Computed values

| Formula | Symmetry | Functional | Remark | Result |
|---|---|---|---|---|
| amorphous Zr78Al22 | - | r²SCAN | a learned potential made the glass | Young's modulus 68.909 GPa |
| Rh2MnSi | Fm-3m | r²SCAN | - | Young's modulus 211 GPa; universal anisotropy index 0.63 |
| amorphous Ti65Si26Mo9 | - | r²SCAN | a learned potential made the glass; the density missed its lab check | Young's modulus 129.572 GPa; mean coordination by solid-angle shells 12.000; mean bond length by solid-angle shells 2.83 Å |
| amorphous Fe78B12Nb10 | - | r²SCAN | a learned potential made the glass; the density missed its lab check | Young's modulus 138.494 GPa; mean coordination by solid-angle shells 12.360; mean bond length by solid-angle shells 2.564 Å |
| amorphous Fe47Co33B20 | - | r²SCAN | a learned potential made the glass | Young's modulus 144.693 GPa |
| ZrWSi glass (atomic ratio Zr:W:Si = 67:21:12) | - | r²SCAN | a learned potential made the glass | Young's modulus 79.888 GPa |
| FeTaB glass (atomic ratio Fe:Ta:B = 74:5:21) | - | r²SCAN | a learned potential made the glass; the density missed its lab check | Young's modulus 165.804 GPa; mean coordination by solid-angle shells 12.110; mean bond length by solid-angle shells 2.482 Å |
| NiYTaLa glass (atomic ratio Ni:Y:Ta:La = 68:17:8:7) | - | r²SCAN | a learned potential made the glass; the density missed its lab check | Young's modulus 71.869 GPa; mean coordination by solid-angle shells 11.393; mean bond length by solid-angle shells 2.765 Å |
| NiTiCuP glass (atomic ratio Ni:Ti:Cu:P = 29:27:22:22) | - | r²SCAN | a learned potential made the glass; the density missed its lab check | Young's modulus 115.335 GPa; mean coordination by solid-angle shells 11.517; mean bond length by solid-angle shells 2.601 Å |
| ZrNiHf glass (atomic ratio Zr:Ni:Hf = 53:30:17) | - | r²SCAN | a learned potential made the glass | Young's modulus 54.573 GPa |
| MoWNiSi glass (atomic ratio Mo:W:Ni:Si = 38:18:13:31) | - | r²SCAN | a learned potential made the glass | Young's modulus 189.401 GPa |
| amorphous Fe72Si15Zr13 | - | r²SCAN | a learned potential made the glass; the density missed its lab check | Young's modulus 130.546 GPa; mean coordination by solid-angle shells 12.460; mean bond length by solid-angle shells 2.658 Å |
| ZrNbTa glass (atomic ratio Zr:Nb:Ta = 65:19:16) | - | r²SCAN | a learned potential made the glass; the density missed its lab check | Young's modulus 58.465 GPa |
| amorphous Zr41Ca27Hf23Cu9 | - | r²SCAN | a learned potential made the glass; the density missed its lab check | Young's modulus 39.486 GPa; mean coordination by solid-angle shells 11.883; mean bond length by solid-angle shells 3.303 Å |
| FePC glass (atomic ratio Fe:P:C = 81:13:6) | - | r²SCAN | a learned potential made the glass | Young's modulus 138.113 GPa |
| amorphous Zr63Al22Cu15 | - | r²SCAN | a learned potential made the glass | Young's modulus 75.412 GPa |